First-principles data

The etch step (*Si)2(*SiF)SiF + HF(g) → (*Si)2SiF2 + *SiHF (HF breaking the Si-Si dimer bond; doped with P; P in place of a subsurface Si, two bonds from the site) on F/Si(100)-(2×1) with F-Si-Si-F dimers (1.18 nm² surface cell) was studied in r2SCAN+rVV10 (remark: a state is metallic, and so sensitive to the k-mesh), where its Si-F distance at the transition state (a bond that the reaction forms) equals 1.94 Å, its Si-H distance at the transition state (a bond that the reaction forms) equals 2.08 Å, its scissile F–H bond length in the transition structure equals 1.01 Å, its scissile Si–Si bond length in the transition-state geometry equals 2.91 Å and its TS imag. freq. (lower limit) equals 398 cm-1.

The etch step (*O)SiF3 + HF(g) → *OH + SiF4(g) (HF breaking the last Si-O back bond; once the site has reacted with 2 HF) on F/α-cristobalite SiO2(101) at a coverage of 4.9 nm⁻² (1.63 nm² surface cell) was studied in r2SCAN+rVV10, where its Si-F distance at the transition state (a bond that the reaction forms) equals 1.82 Å, its O-H distance at the transition state (a bond that the reaction forms) equals 1.18 Å, its scissile F–H bond length in the transition structure equals 1.21 Å, its scissile Si–O bond length in the transition structure equals 1.77 Å and its TS imag. freq. (lower limit) equals 865 cm-1.